ωB97M-V/SMD//B3LYP-D4 with no outer waters run on aqueous speciation reaction [Sn(H2PO4)(OH)3(H2O)2] + H3PO4 = [Sn(H2PO4)2(OH)2(H2O)2] + H2O, ligand, in any protonation state: phosphate (remark: not checked against measurements, and ωB97M-V/SMD's mean absolute error on binding constants is 9.3 log units) finished: log K_eq at 25 °C = 8.4, Δ_rG⦵(25 °C) = -48.1 kJ mol⁻¹
r2SCAN-D4/SMD//B3LYP-D4 with no outer waters run on ligand substitution in aqueous medium ([Sn(C3H2O4)(OH)2(H2O)2] + C3H4O4 ⇄ [Sn(C3H2O4)2(H2O)2] + 2 H2O), ligand, in any protonation state: malonate (remark: not checked against measurements, and ωB97M-V/SMD's mean absolute error on binding constants is 9.3 log units) finished: log K_eq at 25 °C = 1.4
PBE0-D3(BJ)/SMD//B3LYP-D4 with no outer waters run on ligand exchange between [Hf(HPO4)(OH)4(H2O)]²⁻ and H3PO4 in water (yielding [Hf(HPO4)(H2PO4)(OH)3(H2O)]²⁻ + H2O), ligand, in any protonation state: phosphate (remark: not checked against measurements, and ωB97M-V/SMD's mean absolute error on binding constants is 9.3 log units) finished: log K_eq at 25 °C = 14.8
PBE0-D3(BJ)/SMD//B3LYP-D4 with no outer waters and a literature proton hydration energy run on the aqueous equilibrium [Pt(OH)4(H2O)2] + HSO4⁻ + H⁺ ⇌ [Pt(SO4)(OH)2(H2O)3] + H2O, ligand, in any protonation state: sulfate (remark: not checked against measurements, and ωB97M-V/SMD's mean absolute error on binding constants is 9.3 log units) finished: log K_eq at 25 °C = 7.8
PBE0-D3(BJ)/SMD//B3LYP-D4 with 12 explicit outer waters run on reaction [Hf(OH)2(H2O)6]²⁺ + C3H6O3 ⇌ [Hf(C3H4O3)(H2O)6]²⁺ + 2 H2O in aqueous solution, ligand, in any protonation state: L-lactate (remark: not checked against measurements, and ωB97M-V/SMD's mean absolute error on binding constants is 2.5 log units) finished: log K_eq at 25 °C = 9.7
ωB97M-V/SMD//B3LYP-D4 with 12 explicit outer waters plus a DLPNO-CCSD(T) correction found without them run on formation of [Sb(H3SiO4)(OH)5]⁻ and H2O from [Sb(OH)6]⁻ and H4SiO4 in aqueous media, ligand, in any protonation state: silicate (remark: not checked against measurements, and ωB97M-V/SMD's mean absolute error on binding constants is 2.5 log units) finished: log K_eq at 25 °C = 2.2
ωB97M-V/C-PCM//B3LYP-D4 with no outer waters run on the aqueous equilibrium [TeO(OH)2(H2O)] + C6H8O7 ⇌ [Te(C6H6O7)(OH)2(H2O)] + H2O, ligand, in any protonation state: citrate (remark: not checked against measurements, and ωB97M-V/SMD's mean absolute error on binding constants is 9.3 log units) finished: log K_eq at 25 °C = 6.4
r2SCAN-D4/SMD//B3LYP-D4 with 12 explicit outer waters run on aqueous-phase conversion of [Ge(OH)6]²⁻ to [Ge(C2H4O2)(OH)4]²⁻ with uptake of one C2H6O2 and release of 2 H2O, ligand, in any protonation state: ethylene glycol (remark: not checked against measurements, and ωB97M-V/SMD's mean absolute error on binding constants is 2.5 log units) finished: log K_eq at 25 °C = 3.3
PBE0-D3(BJ)/SMD//B3LYP-D4 with 12 explicit outer waters run on aqueous-phase ligand substitution step [TiO(H2O)5]²⁺ + C6H5NO2 ⇄ [TiO(C6H5NO2)(H2O)4]²⁺ + H2O, ligand, in any protonation state: picolinate (remark: not checked against measurements, and ωB97M-V/SMD's mean absolute error on binding constants is 2.5 log units) finished: log K_eq at 25 °C = 1.5
ωB97M-V/SMD//B3LYP-D4 with 12 explicit outer waters run on aqueous reaction [WO3(OH)]⁻ + C7H6O3 → [WO2(C7H4O3)(OH)(H2O)]⁻, ligand, in any protonation state: salicylate (remark: not checked against measurements, and ωB97M-V/SMD's mean absolute error on binding constants is 2.5 log units) finished: log K_eq at 25 °C = 5.6, Δ_rG⦵(25 °C) = -31.9 kJ mol⁻¹
DLPNO-CCSD(T)/CBS//B3LYP-D4 plus ωB97M-V/SMD solvation with no outer waters run on the aqueous equilibrium [Hf(C2H3O2)(OH)(H2O)4]²⁺ + C2H4O2 ⇌ [Hf(C2H3O2)2(H2O)4]²⁺ + H2O, ligand, in any protonation state: acetate (remark: not checked against measurements, and ωB97M-V/SMD's mean absolute error on binding constants is 9.3 log units) finished: log K_eq at 25 °C = 1.0
ωB97M-V/SMD//B3LYP-D4 with 12 explicit outer waters plus a DLPNO-CCSD(T) correction found without them run on aqueous reaction [AsO2(C2H3O2)(OH)]⁻ + C2H4O2 → [AsO(C2H3O2)2(OH)2]⁻, ligand, in any protonation state: acetate (remark: not checked against measurements, and ωB97M-V/SMD's mean absolute error on binding constants is 2.5 log units; a species may have a lower form) finished: log K_eq at 25 °C = -7.0